{"compound": "Al3GaInP5", "space_group": "Imm2", "system": "(010) face, d_slab = 7.8 Å", "method": "SCAN+rVV10", "electron affinity χ [eV]": 4.20}
{"compound": "CdAg2SiS4", "space_group": "I-42m", "system": "(100) face, d_slab = 11.0 Å", "method": "DFT (PBEsol)", "electron affinity χ [eV]": 5.01}
{"compound": "SbS2", "space_group": "C2/m", "system": "sheet, 1 layer", "method": "DFT-LDA", "electron affinity χ [eV]": 4.28}
{"compound": "KLi2LuSb2", "space_group": "P-3m1", "system": "(11-20) surface, 4.6 Å film", "method": "rMS-RPBEl", "electron affinity χ [eV]": 2.27}
{"compound": "RhMnCl6", "space_group": "C2", "system": "atomically thin sheet, 2-layer slab", "method": "MS-PBEl", "electron affinity χ [eV]": 6.04}
{"compound": "CuBaBSe3", "space_group": "C2/m", "system": "(001) face, d_slab = 21.2 Å", "method": "DFT (r2SCAN)", "electron affinity χ [eV]": 3.36}
{"compound": "CsO", "space_group": "Cmce", "system": "(110) surface, 10.6 Å film", "method": "hybrid DFT (HSE06)", "electron affinity χ [eV]": 0.64}
{"compound": "Si7C", "space_group": "I-42m", "system": "(100) face, d_slab = 10.3 Å", "method": "DFT (PBEsol)", "electron affinity χ [eV]": 4.64}
{"compound": "Li2BaGeO4", "space_group": "I-42m", "system": "(100) surface, 5.4 Å film", "method": "HISS+SOC", "electron affinity χ [eV]": 2.08}
{"compound": "AlVO3", "space_group": "P2_1/m", "system": "(100) face, d_slab = 4.9 Å", "method": "hybrid DFT (HSE06)", "remark": "not the ground state", "electron affinity χ [eV]": 3.65}
{"compound": "In2SSe2", "system": "atomically thin sheet", "method": "HISS", "electron affinity χ [eV]": 4.27}
{"compound": "Fr4OCl2", "system": "(100) thin film, approximately 14 Å thick, indexed in the unit cell of the ordered structure", "method": "hybrid DFT (HSE06)", "electron affinity χ [eV]": 1.37}
{"compound": "Co3RbO6", "system": "(010) thin film, thickness: approx. 13 Å, indexing: ordered cell, substitution: Rh for outermost Co", "method": "HSE12", "electron affinity χ [eV]": 3.55}
{"compound": "Ca2BaP2", "space_group": "P-3m1", "system": "(10-11) face, d_slab = 3.6 Å", "method": "r2SCAN+D3(BJ)-ATM+SOC", "electron affinity χ [eV]": 1.61}
{"compound": "Cd3HgS2Te2", "space_group": "P3m1", "system": "(11-20) surface, 8.7 Å film", "method": "r2SCAN+D3(BJ)", "electron affinity χ [eV]": 3.98}
{"compound": "LaCN2F", "space_group": "Cmcm", "system": "(100) surface, 5.8 Å film", "method": "r2SCAN+SOC", "electron affinity χ [eV]": 1.60}